DFT results

Formula; System; Method; Remark; Result
Ce-doped polar orthorhombic Hf₀.₂₅Zr₀.₇₅O₂ (Pca2₁) with Ce on 6.25% of cation sites; zero pressure, single Zr₂₃Hf₇Ce₂O₆₄ SQS realization, lowest switching path found with all atoms free to move independently, 32 f.u.; r2SCAN; "not checked against measurements; its saddle is one of uniform reversal"; energy barrier for polarization reversal 38.6 meV per formula unit
elementary step CH₃O* + * → HCHO* + H* on Ir(111); -; harmonic transition-state theory on rev-vdW-DF2; this method missed its lab check on barriers; "lg(k_fwd/s⁻¹) at 200 °C 11.0; lg(k_fwd/s⁻¹) at 300 °C 11.3; lg(k_fwd/s⁻¹) at 400 °C 11.5; 300 °C reverse rate constant per site at unit coverages, log10(k/s⁻¹) 7.8"
CH* → C* + H* on W(110); -; optB88-vdW//rev-vdW-DF2; not checked against measurements; energy change of the surface reaction, each species adsorbed on its own 0.17 eV
ferroelectric orthorhombic hafnium dioxide; oxygen-site sulfur (S_O), Wyckoff position 4a, coordinated by 3 Hf and 1 O at 2.21 Å on average, most favourable growth limit, μ_S − μ_S(element) = 0 eV and μ_O − μ_O(element) = -2.93 eV; r²SCAN with HSE06 band edges; "an unsure finite-size correction; not checked against measurements"; formation energy at the VBM for charge state +4 -3.77 eV
SiBCN glass (H atomic fraction 8%, model stoichiometry Si₂₈B₂₄N₅₄C₈H₁₀); reaction B-N + H2 → B-H + H-N of one molecule with one B-N bond, lowest of all such bonds tested; r²SCAN on r²SCAN+rVV10 geometries; "barely checked against measurements; the glass is a bond-switching model; this glass's gap and easiest reactions may be those of defects; probably about 0.2 eV too low, to judge by coupled cluster on molecules"; reaction barrier measured from the free molecule and the empty glass 0.75 eV
F at the Σ75 (3 4̄ 0)/(2 1̄1 10) 52.2° asymmetric GB in CsCl-type NiAl; minimum-energy arrangement found, solute density 3.25 atoms nm⁻²; r²SCAN + Landauer transport; "this method missed its lab check on pure metals' clean boundaries; the solute changed the boundary's structure; a lower structure may exist; may not be converged"; "solute-induced increase in specific grain boundary resistance 0.229 fΩ m²; Sharvin-corrected specific resistance 0.951 fΩ m²; mean electron reflectance with the (3 4̄ 0) grain as the incident side 49.3 %; mean electron reflectance with the (2 1̄1 10) grain as the incident side 49.7 %; Landauer–Büttiker conductance per unit area 0.5204 ×10¹⁵ S/m²"
amorphous multicomponent oxide with In, Ga and Zn cations in a mole ratio of 5:1:3; "O atom (bonded to 2 In and 1 Ga; 2.87 Å from the defect) at an O vacancy holding one H (charge +1; as H on metal; the missing O was bonded to 2 In and 1 Zn; nearest metals In at 2.1 Å, In at 2.1 Å, Zn at 2.2 Å, In at 3.2 Å and Zn at 3.2 Å)"; r2SCAN; "such values missed their lab check; a learned potential made the glass"; "electric quadrupole coupling constant C_Q of the O-17 nucleus 4.04 MHz; quadrupole asymmetry parameter η 0.86"
amorphous organosilicate dielectric (SiCOH) containing one -CH3 group per silicon atom (simulated as Si₂₂C₂₂O₃₃H₆₆); one H2O molecule, at the limiting aperture of a single model cell, centered 1.65 Å from the closest atom of the undeformed glass, with a nearest contact of 2.07 Å from diffusant H to network H; r²SCAN+rVV10; "not checked against measurements; the glass is a bond-switching model; a lower path may be missing"; "activation energy of permeability (peak of the lowest-barrier path across the glass, gas-phase reference) -0.14 eV; E_a for diffusion (highest transition state on the easiest route through the glass vs. the most stable site) 0.44 eV; ZPE correction to the activation energy of permeation 0.07 eV"
scission of RhCl(PF₃)* into Rh(PF₃)* and Cl* on Si-terminated MnP-type RhSi(011) (cell axes ordered b < a < c); -; optB88-vdW//rev-vdW-DF2; the same calculation in rev-vdW-DF2 missed its lab check; transition-state energy relative to the adsorbed reactant 0.30 eV
an extra F atom in amorphous Ti42Si8N50; in one cell, at the most stable site, with nearby atoms Ti 2.08, Ti 2.30, Ti 2.31, Ti 2.52 Å away; r2SCAN; a learned potential made the glass; "lowest of the three F vibrational frequencies with host atoms fixed 155 cm^-1; second-highest of the three vibrational frequencies of F in the frozen host 288 cm^-1; F vibrational frequency (frozen host, highest of three modes) 344 cm^-1"
EtSH adsorbed on bare Mo(110); coverage 0.89 per nm², intact; rev-vdW-DF2; at best metastable, as a reacted form is lower in r2SCAN+rVV10; shortest S(adsorbate)-Mo(surface) bond length 2.44 Å
the reaction Ru(cyclo[CH2CHCHCHCHCH])(CO)3* → Ru(CO)3* + cyclo[CH2CHCHCHCHCH]* on Ru(10-15); -; rev-vdW-DF2; this method puts whole depositions too far uphill; energy change of the surface reaction, each species adsorbed on its own -0.89 eV
Sc in place of Al paired with O in place of N at the 180° domain wall on (10-10) in wurtzite AlN; the zigzag inversion boundary IDB*, charge +1, defect at (0.333, 0.667, 0) and (0.333, 0.667, 0.5) of the non-polar parent's cell, one defect per 93 Å² of wall, wall moving held flat; r²SCAN on r²SCAN+rVV10 geometries; not checked against measurements; E_b of the pristine domain wall (same wall area) 3.110 eV
atomic chlorine adsorbed as a layer on Pt(111); slab area 1.29 × 10⁻¹⁴ cm² per cell; r²SCAN+rVV10//rev-vdW-DF2; -; "mean formation energy per adsorbate at 10.1 per nm², against Cl₂(g) -1.27 eV; mean formation energy per adsorbate at 10.9 per nm², against Cl₂(g) -1.15 eV; mean formation energy per adsorbate at 14.8 per nm², against Cl₂(g) -0.60 eV"
Si(111) with one H on each top Si atom; "etch step (*Si)2SiCl2 → the surface without it + SiCl2(g) (SiCl2 leaving; once the site has reacted with 1 HCl), periodic surface cell, 1.15 nm² in area"; transition-state theory on rev-vdW-DF2//r²SCAN+rVV10; "r2SCAN+rVV10 missed its lab check on barriers; the products lie above the transition state; the saddle may be that of another motion"; "log10 of the first-order rate constant k (s⁻¹) for crossing the barrier at 25 °C -23.8; log10 of the first-order rate constant k (s⁻¹) for crossing the barrier at 250 °C -7.0; log10 of the first-order rate constant k (s⁻¹) for crossing the barrier at 600 °C 2.0"
the reaction NH* + O* → OH* + N* on Si-terminated hexagonal MoSi2(10-11); -; harmonic transition-state theory on optB88-vdW//rev-vdW-DF2; the same calculation in rev-vdW-DF2 missed its lab check on barriers; "log10 of the forward rate coefficient in s⁻¹ per surface site at 200 °C, for unit coverages of the reactants 4.5; log10 of the forward rate coefficient in s⁻¹ per surface site at 300 °C, for unit coverages of the reactants 6.0; log10 of the forward rate coefficient in s⁻¹ per surface site at 400 °C, for unit coverages of the reactants 7.1; 300 °C reverse rate constant per site at unit coverages, log10(k/s⁻¹) 13.0"
the gas-phase ion-pair formation e⁻ + YCp → Y⁺ + Cp⁻ + e⁻; -; PBE0-D3(BJ)//ωB97X-D3(BJ); "not checked against measurements; a ground state's spin is unsure"; thermochemical threshold at 0 K 8.48 eV
β-Si₃N₄(0001) with 6.0 surface NH₂ and 6.0 surface NH species per square nanometre; reaction N-H* + MoF6 → N-MoF5* + HF (first ligand exchange), slab model with a 1.50 nm² lateral cell; rev-vdW-DF2//r²SCAN+rVV10; not checked against measurements; binding energy before reaction (negative if bound) -0.80 eV
germanium-I; substitutional ruthenium impurity (Ru_Ge); DD-RSH-CAM; "a further charge may be stable; this method missed its lab check"; "q_max (stable charge states) 0.00 e; lowest thermodynamically stable charge state -1 e"
gas-phase negative ion formation via e⁻ + SiHF → SiH + F⁻; -; PBE0-D3(BJ)//ωB97X-D3(BJ); not checked against measurements; thermochemical threshold at 0 K 2.73 eV
AbA–BcB stacking of bilayer MoSSe with its S-Mo-Se sheets in S-to-S contact; site letters run upward, cations lowercase and anions uppercase, external field D/ε0 measured along the upward surface normal, nuclei fixed; HSE06 on r²SCAN+rVV10 geometries; not checked against measurements; out-of-plane electronic polarisability per unit area over ε_0 (gradient of the potential step against field) 10.60 Å
Li/Hf co-substituted wurtzite GaN with cation-site fractions of 2.08% Li and 4.17% Hf; zero stress, one Ga₄₅Hf₂LiN₄₈ special quasirandom structure (SQS); LDA; the same calculation in r2SCAN+rVV10 missed its lab check; "electronic dielectric constant in the basal plane 5.77; optical dielectric constant along the c-axis 5.97"
unsaturated bond on a Si atom bonded to three N atoms, close to the interface of Si₃N₄ on the polar faces of Al₀.₂₅Ga₀.₇₅N; 1.0 Å into the amorphous Si3N4 from interface 2, the N face, (000-1), of Al0.25Ga0.75N against Si3N4, total charge +1, reaction: Si-H + H on an anion → bare Si + H2; HSE06; "one path at one site in one model; the bonds that change differ from those named; not checked against measurements"; "E(initial) − E(neutral DB) − E(H₂, gas) − E(hole at Al₀.₂₅Ga₀.₇₅N VBM) -4.55 eV; transition state energy (E_TS) with respect to the isolated neutral DB, gaseous H₂ and a hole at the Al₀.₂₅Ga₀.₇₅N valence band edge -2.69 eV"
anatase TiO₂ co-doped with 1 Be on Ti and 2 F on O sites per 8 formula units; lowest-energy config. found, stress = 0, SG P1, ideal anatase axes, a ≤ b, single domain, const. strain, T = 0 K; LDA; "the same calculation in r2SCAN+rVV10 missed its lab check; the cell is polar, so this may be a frozen ferroelectric's response"; "lowest principal static dielectric constant 21.3; principal static dielectric constant ε_2 (ε_1 ≤ ε_2 ≤ ε_3) 36.2; largest principal zero-frequency dielectric constant 43.9"
HfO2/SiO2 on Si(001) (model 2); model's 10 Si atoms bonded to two O and two Si in the Si in a stack; PBEsol on HSE06 geometries; "atoms' shifts narrowly missed their lab check; one small model of the interface; the frozen core made Si's shifts 12% too large in test molecules"; "mean Si 2p chemical shift (initial state) from the average binding energy in the bulk-like Si region 0.94 eV; lowest initial-state shift ΔE_B of the Si 2p level relative to its mean in the interior of the silicon 0.68 eV; highest Si 2p core-level binding-energy shift without final-state effects, measured from the mean line inside the silicon 1.28 eV"
rutile TiO2 with 2 Ga for Ti and 1 O vacancy in 8 formula units; lowest arrangement found, (110) film clamped to the lattice of SnO2, space group P1, the ideal rutile cell's axes a ≤ b; r²SCAN+rVV10; "this method missed its lab check; for one orientation of the dopants; the cell is polar, so this may be a frozen ferroelectric's response; r2SCAN+rVV10 missed a lab check of how strain shifts anatase's soft mode; undoped rutile TiO2 comes out much too soft"; "ω_soft (E ∥ a) 267 cm^-1; soft-mode frequency (E ∥ b) 185 cm^-1; soft phonon frequency for polarization along c 94 cm^-1; Δε_soft/ε_ion along a 0.15; Δε_soft/ε_ion along b 0.10; soft-mode share of the c-axis lattice permittivity 0.10"
pseudomorphic molybdenum on a bare MgO (100) surface; 1 ML coverage; r²SCAN+rVV10; -; "WF 4.76 eV; shortest distance between the first layer and substrate O atoms 2.16 Å; average Bader charge of the first-layer atoms -0.10 e; magnitude of the Hirshfeld spin population N↑ − N↓ per atom in the top layer 0.00 Bohr magnetons; top-layer d-band center, ε_d − E_F -0.16 eV"
N dangling-bond defect (two Si back bonds) near the nitrogen-incorporated SiO₂/Si(110) interface; 0.3 Å into the amorphous SiO2 from interface 2, total charge +1, reaction: among the atoms of N-H + H on an anion, a step that breaks Si-Si, Si-H, Si-H and N-H and forms Si-N, Si-Si and H-H; r²SCAN + transition-state theory with a kT/h prefactor; "one path at one site in one model; a more direct path may be much lower; more than one step, with one saddle converged; a lower spin state wasn't relaxed; not checked against measurements"; "decadic logarithm of the forward rate constant in 1/s, corrected for zero-point energy, at 125 °C -7.4; decadic logarithm of the forward rate constant in 1/s, corrected for zero-point energy, at 400 °C 1.1; decadic logarithm of the ZPVE-corrected rate constant of the reverse reaction in s⁻¹ at 125 °C -6.6; decadic logarithm of the ZPVE-corrected rate constant of the reverse reaction in s⁻¹ at 400 °C 1.6"
rutile TiO2 with 1 Te for Ti in 16 formula units; stress-free, space group Fmm2, the ideal rutile cell's axes a ≤ b; LDA; the same calculation in PBEsol on the r2SCAN+rVV10 structure missed its lab check; "electronic dielectric constant along a 8.00; electronic dielectric constant ε_∞ along b 8.00; c-axis electronic dielectric constant 9.68"
aqueous [Cd(C2H8N2)(H2O)4]²⁺; "octahedral, singlet, ligand bound by 2 amine N; ligand, in any protonation state: ethylenediamine"; B3LYP-D4/C-PCM with no outer waters; -; highest harmonic vibrational frequency 3831 cm^-1
amorphous SiO₂ with 4.1×10¹⁴ OH/cm²; "reaction [C7H18NO2Si]* + Ru(tmm)(CO)3 → [C7H18NO2Si]Ru(tmm)(CO)2* + CO (Ru(tmm)(CO)3 = tricarbonyl(trimethylenemethane)ruthenium) at a full inhibitor layer of (3-aminopropyl)triethoxysilane (bound by APTES + H* → SiC7H18NO2* + C2H6O; 1.4 per nm²), supercell area 1.45 nm², p_gas = 10 Pa"; transition-state theory on ωB97M-V//r²SCAN+rVV10; "not checked against measurements; an unconfirmed saddle; one patch of a glass that a learned potential made; other bonds change too; the slab has a lower form; with estimated vibrations"; "Arrhenius parameter E_a for the rate constant from the adsorbed state at 250 °C 1.66 eV; log10[k(250 °C)/s⁻¹] for the adsorbed precursor state reacting -4.0; log10(k_−1/s⁻¹) for the reverse step at 250 °C 2.9; log10 of the reactive uptake coefficient at 250 °C -16.3"
B3 aluminum monophosphide; aluminum-site copper (Cu_Al), charge state -2, free-carrier scattering neglected; r²SCAN + T-matrix and Boltzmann transport; "this method missed its lab check on dopants that give free carriers; the defect's scattering is probably a little low"; "number density of defects degrading the 300 K lattice thermal conductivity by 10% 5.8e+18 cm⁻³; number density of defects degrading the 300 K lattice thermal conductivity by 50% 8.8e+19 cm⁻³"